Calculated properties

Q: What does GGA-PBEsol give for ZrTiNi (P4/nmm) (on the lattice of ZrTiPd)?
A: The softest optical mode frequency at q = 0 (negative if unstable) is 54.59 cm⁻¹.

Task: estimate the GGA-PBEsol result for D022 VNi3 (I4/mmm) (+0.75% biaxial strain in the (001) plane).
Answer: softest optical mode frequency at q = 0 (negative if unstable) 211.4 cm⁻¹

Task: estimate the EAM (force field) result for Pt3Au2 (P-3m1) (+3% biaxial strain in the (11-20) plane).
Answer: softest optical mode frequency at q = 0 (negative if unstable) 33.26 cm⁻¹

Q: What does HSE06 give for Pt2 Si1 (I4/mmm, No. 139)?
A: The softest optical mode frequency at q = 0 (negative if unstable) is 140.7 cm⁻¹.

Q: What does r²SCAN give for Al5 B1 N6 (P31m, No. 157) (+2% uniaxial strain along [0001])?
A: The softest optical mode frequency at q = 0 (negative if unstable) is 262.6 cm⁻¹, the mean κ_lat (T = 300 K) is 115.3 W/(m K), the lattice thermal conductivity κ⊥ (normal to c) at 300 K is 114.6 W/(m K), the c-axis phonon thermal conductivity κph at T = 300 K is 116.6 W/(m K) and the Tr(κL)/3 at 300 K with zero isotopic mass variance is 115.9 W/(m K).

Q: What does GGA-PBEsol give for Al1 In1 Mg1 Se4 (I-4, No. 82)?
A: The softest optical mode frequency at q = 0 (negative if unstable) is 67.59 cm⁻¹, the ⟨ε∞⟩ is 6.238, the long-wavelength index of refraction (isotropic average) is 2.498 and the extraordinary minus ordinary refractive index is 0.038.

Q: What does rVV10 give for S1 Se3 Ti2 (Pm, No. 6) (+3% uniaxial strain along [100], other dimensions held)?
A: The softest optical mode frequency at q = 0 (negative if unstable) is -86.17 cm⁻¹.

Task: estimate the MACE-MPA-0 (machine-learned potential) result for Ag1 Pd1 Zr4 (Cmmm, No. 65).
Answer: softest optical mode frequency at q = 0 (negative if unstable) 57.94 cm⁻¹